| Compound | System | Theory | Remark | Energy of mixing from PbS and GeS as such sheets [meV/atom] |
|---|---|---|---|---|
| Pb3GeS4 | ultrathin sheet | DFT (LDA) | doubtful: the cell and its end members may not have kept one structure | 28.00 |